Experiment gives bulk Ga0.5In0.5Sb (alloy, F-43m) a band gap of 0.43 eV. At the DFT (PBEsol) level, CuPt-ordered InGaSb2(11-20) in R3m (4.5 Å thick film) shows a computed band gap Eg of 1.00 eV.
When GaP (F-43m) is measured, the smallest direct gap is 2.8 eV. According to HSE06@PBE, gallium phosphide (GaP) has a computed lowest direct bandgap of 2.804 eV.
At the PBEsol+D3(BJ) level, the (110) surface plane of gallium antimonide (GaSb) (13.0 Å thick film) (remark: doubtful: it includes the strain energy of another functional's geometry) shows a surface formation energy of 0.83 J/m2.
According to rev-vdW-DF2, a neutral Ge-on-Sn antisite (site 1 of 4) in Sn4Ge7Si in P3m1 (36-atom cell) has a computed HOMO-LUMO energy gap ΔEHL of 0.000 eV.
According to PW91, ZrV2CN2(11-20) in P3m1 (9.1 Å thick film) (remark: doubtful: it includes the strain energy of another functional's geometry) has a surface formation energy of 2.13 J/m2.
At the DFT (r2SCAN) level, the neutral Al vacancy (site 1 of 3) in In2Al3As2Sb3 in Cm (30-atom supercell) shows a computed largest Eg near the Fermi energy of 0.762 eV and a computed HOMO-LUMO energy gap ΔEHL of 0.000 eV.
According to DFT (PBEsol), a slab cut parallel to the (111) plane of ruthenium germanide (RuGe2) (thickness t ≈ 14 Å) has a work function Φ of 4.68 eV.
According to DFT (PBE), the (001) surface plane of hafnium zirconium nitride (HfZr2N3) in Immm (4.9 Å thick film) has a DOS near EF (about ±0.2 eV) of 0.686 states/eV per atom.